When an O atom (bonded to 3 In; 3.18 Å from the defect) at interstitial H (charge -1; as H on metal; nearest metals Ga at 1.9 Å, In at 2.0 Å, Zn at 2.5 Å, In at 3.0 Å and In at 3.1 Å) in a-InGaZnO (In:Ga:Zn = 2:1:1) is calculated with LAK on r2SCAN geometries (remark: such values missed their lab check; a learned potential made the glass; usually not the lowest form at this charge), the quadrupole coupling C_Q of ¹⁷O is 3.80 MHz.
When an O atom (bonded to 3 Ga; 2.91 Å from the defect) at interstitial H (charge -1; as a hydroxyl; nearest metals Ga at 2.4 Å, Ga at 2.5 Å, Ga at 2.5 Å, Ga at 2.6 Å and Ga at 2.9 Å) in non-crystalline Ga₂O₃ is calculated with LAK on r2SCAN geometries (remark: such values missed their lab check; a learned potential made the glass; metals trap two of the electrons, and in HSE06 such forms are almost never as stable as charge +1), the quadrupole coupling C_Q of ¹⁷O is 6.13 MHz.
We ran r2SCAN meta-GGA on an O atom (bonded to 3 In and 1 Zn at 2.11 to 2.22 Å) in a-InGaZnO (In:Ga:Zn = 2:1:2) (no defects, quench #3) (remark: such values missed their lab check; a learned potential made the glass) and found that its quadrupole coupling C_Q of ¹⁷O is 3.32 MHz and its field-gradient asymmetry η is 0.20.
We ran LAK on r2SCAN geometries on an O atom (bonded to 2 In and 2 Zn; 3.55 Å from the defect) at an O vacancy (charge +2; the missing O was bonded to 1 In, 1 Ga and 1 Zn; nearest metals Zn at 2.3 Å, In at 3.3 Å, Ga at 3.3 Å and In at 3.6 Å) in a-InGaZnO₄ (low density, 4.75 g/cc) (remark: such values missed their lab check; a learned potential made the glass) and found that its quadrupole coupling C_Q of ¹⁷O is -1.18 MHz.
We ran r2SCAN meta-GGA on an O atom (bonded to 1 Ga and 3 Zn; to 1 Ga and 2 Zn without the defect; 3.37 Å from the defect) at an O vacancy holding one H (charge -1; as H on metal; the missing O was bonded to 1 Ga and 3 Zn; nearest metals Ga at 1.6 Å, Zn at 1.6 Å, Ga at 2.0 Å, Ga at 3.2 Å and Ga at 3.3 Å) in a-InGaZnO (In:Ga:Zn = 1:3:2) (remark: such values missed their lab check; a learned potential made the glass; it may ionize in a larger cell; metals trap two of the electrons, and in HSE06 such forms are almost never as stable as charge +1) and found that its quadrupole coupling C_Q of ¹⁷O is -4.07 MHz and its field-gradient asymmetry η is 0.36.
We ran r2SCAN meta-GGA on an O atom (bonded to 3 In; 2.70 Å from the defect) at interstitial H (charge +1; as a hydroxyl; nearest metals In at 2.6 Å, In at 2.6 Å, In at 2.9 Å, In at 3.0 Å and In at 3.2 Å) in non-crystalline In₂O₃ (remark: such values missed their lab check; a learned potential made the glass) and found that its quadrupole coupling C_Q of ¹⁷O is 4.39 MHz and its field-gradient asymmetry η is 0.40.
We ran LAK on r2SCAN geometries on an O atom (bonded to 1 Ga and 3 Zn at 1.84 to 2.07 Å) in a-InGaZnO (In:Ga:Zn = 1:3:6) (no defects, quench #3) (remark: such values missed their lab check; a learned potential made the glass) and found that its quadrupole coupling C_Q of ¹⁷O is -1.87 MHz.
When an O atom (bonded to 2 Ga and 2 Zn; 2.87 Å from the defect) at an O vacancy (charge +2; the missing O was bonded to 1 Ga and 3 Zn; nearest metals Zn at 2.0 Å, Zn at 2.3 Å, Zn at 2.5 Å, Ga at 3.2 Å and Ga at 3.2 Å) in amorphous Ga-Zn mixed oxide with a molar Ga-to-Zn ratio of 1:1 is calculated with r2SCAN meta-GGA (remark: such values missed their lab check; a learned potential made the glass; includes a lasting rearrangement of the glass), the quadrupole coupling C_Q of ¹⁷O is 2.70 MHz and the field-gradient asymmetry η is 0.40.
We ran LAK on r2SCAN geometries on an O atom (bonded to 1 In and 3 Zn at 1.91 to 2.25 Å) in amorphous In-Zn mixed oxide with a molar In-to-Zn ratio of 1:5 (no defects, quench #1) (remark: such values missed their lab check; a learned potential made the glass) and found that its quadrupole coupling C_Q of ¹⁷O is 2.43 MHz.
We ran r2SCAN meta-GGA on an O atom (bonded to 4 Zn at 1.84 to 2.08 Å) in amorphous Ga-Zn mixed oxide with a molar Ga-to-Zn ratio of 1:5 (no defects, quench #2) (remark: such values missed their lab check; a learned potential made the glass) and found that its quadrupole coupling C_Q of ¹⁷O is 1.48 MHz and its field-gradient asymmetry η is 0.60.
When an O atom (bonded to 4 In; 2.87 Å from the defect) at interstitial H (charge -1; as H on metal; nearest metals In at 1.8 Å, In at 2.1 Å, In at 2.9 Å, In at 2.9 Å and In at 3.2 Å) in a-InGaZnO (In:Ga:Zn = 10:1:1) is calculated with HSE06 on r2SCAN geometries (remark: such values missed their lab check; a learned potential made the glass; usually not the lowest form at this charge), the quadrupole coupling C_Q of ¹⁷O is -1.81 MHz.
When an O atom (neighbours Ga at 1.94 Å (which has 4 O), In at 2.07 Å (5 O), In at 2.24 Å (5 O), In at 2.39 Å (6 O); 2.27 Å from the defect) at an O vacancy holding one H (charge +1; as H on metal; the missing O was bonded to 2 In and 1 Ga; nearest metals Ga at 1.6 Å, In at 2.2 Å, In at 2.6 Å, In at 3.2 Å and In at 3.6 Å) in a-InGaZnO (In:Ga:Zn = 3:1:1) is calculated with LAK on r2SCAN geometries (remark: such values missed their lab check; a learned potential made the glass), the quadrupole coupling C_Q of ¹⁷O is 2.31 MHz and the field-gradient asymmetry η is 0.54.
We ran HSE06 on r2SCAN geometries on an O atom (bonded to 2 In and 2 Zn; 3.99 Å from the defect) at an O vacancy holding one H (charge +1; as H on metal; the missing O was bonded to 2 In, 1 Ga and 1 Zn; nearest metals In at 2.1 Å, In at 2.3 Å, Ga at 2.3 Å, Zn at 3.0 Å and Zn at 3.4 Å) in a-InGaZnO (In:Ga:Zn = 2:1:3) (remark: such values missed their lab check; a learned potential made the glass) and found that its quadrupole coupling C_Q of ¹⁷O is 3.43 MHz.
When an O atom (bonded to 3 In and 1 Zn; 2.66 Å from the defect) at an O vacancy holding one H (charge -1; as H on metal; the missing O was bonded to 1 In, 1 Ga and 1 Zn; nearest metals In at 1.7 Å, In at 2.0 Å, In at 2.3 Å, Zn at 2.3 Å and Zn at 3.7 Å) in a-InGaZnO (In:Ga:Zn = 5:1:6) is calculated with r2SCAN meta-GGA (remark: such values missed their lab check; a learned potential made the glass; the structure isn't a minimum in HSE06; metals trap two of the electrons, and in HSE06 such forms are almost never as stable as charge +1), the quadrupole coupling C_Q of ¹⁷O is 2.61 MHz and the field-gradient asymmetry η is 0.72.
When an O atom (neighbours Ga at 1.95 Å (which has 4 O), In at 2.10 Å (6 O), In at 2.12 Å (6 O); 3.27 Å from the defect) at an O vacancy (charge 0; the missing O was bonded to 1 Ga and 2 Zn; nearest metals Ga at 1.6 Å, Zn at 1.7 Å, Zn at 1.7 Å, Zn at 3.0 Å and Zn at 3.2 Å) in a-InGaZnO (In:Ga:Zn = 5:1:3) is calculated with HSE06 on r2SCAN geometries (remark: such values missed their lab check; a learned potential made the glass; the sign means little, as η is near 1), the quadrupole coupling C_Q of ¹⁷O is -4.52 MHz and the field-gradient asymmetry η is 0.91.
When an O atom (bonded to 2 In and 2 Zn; 2.77 Å from the defect) at interstitial H (charge -1; as H on metal; nearest metals In at 1.9 Å, In at 2.2 Å, In at 2.5 Å, In at 2.6 Å and Zn at 3.2 Å) in a-InGaZnO (In:Ga:Zn = 4:1:1) is calculated with LAK on r2SCAN geometries (remark: such values missed their lab check; a learned potential made the glass; usually not the lowest form at this charge; includes a lasting rearrangement of the glass; the sign means little, as η is near 1), the quadrupole coupling C_Q of ¹⁷O is 2.27 MHz.
When an O atom (bonded to 1 In, 1 Ga and 1 Zn; 3.26 Å from the defect) at an O vacancy (charge 0; the missing O was bonded to 4 In; nearest metals In at 1.7 Å, In at 2.1 Å, In at 2.2 Å, In at 2.4 Å and Ga at 3.4 Å) in a-InGaZnO (In:Ga:Zn = 3:1:2) is calculated with HSE06 on r2SCAN geometries (remark: such values missed their lab check; a learned potential made the glass; includes a lasting rearrangement of the glass; the sign means little, as η is near 1), the quadrupole coupling C_Q of ¹⁷O is 2.77 MHz.
We ran HSE06 on r2SCAN geometries on an O atom (bonded to 1 In, 1 Ga and 2 Zn; 3.11 Å from the defect) at interstitial H (charge -1; as a hydroxyl; nearest metals Zn at 2.3 Å, Zn at 2.3 Å, Ga at 2.5 Å, Ga at 2.8 Å and In at 3.0 Å) in a-InGaZnO (In:Ga:Zn = 1:1:2) (remark: such values missed their lab check; a learned potential made the glass; metals trap two of the electrons, and in HSE06 such forms are almost never as stable as charge +1) and found that its quadrupole coupling C_Q of ¹⁷O is 4.43 MHz.
When an O atom (bonded to 1 In and 2 Ga; to 1 In and 3 Ga without the defect; 1.55 Å from the defect) at interstitial H (charge -1; as a hydroxyl; nearest metals Ga at 2.4 Å, In at 2.5 Å, Ga at 2.8 Å, Ga at 2.9 Å and In at 3.0 Å) in a-InGaZnO (In:Ga:Zn = 1:2:1) is calculated with LAK on r2SCAN geometries (remark: such values missed their lab check; a learned potential made the glass; it may ionize in a larger cell; metals trap two of the electrons, and in HSE06 such forms are almost never as stable as charge +1; includes a lasting rearrangement of the glass), the quadrupole coupling C_Q of ¹⁷O is -3.51 MHz.
We ran LAK on r2SCAN geometries on an O atom (bonded to 3 Ga; 3.17 Å from the defect) at interstitial H (charge +1; as a hydroxyl; nearest metals In at 2.4 Å, Ga at 2.5 Å, Ga at 2.6 Å, Ga at 2.8 Å and Ga at 3.0 Å) in a-InGaZnO (In:Ga:Zn = 1:4:1) (remark: such values missed their lab check; a learned potential made the glass) and found that its quadrupole coupling C_Q of ¹⁷O is 5.51 MHz.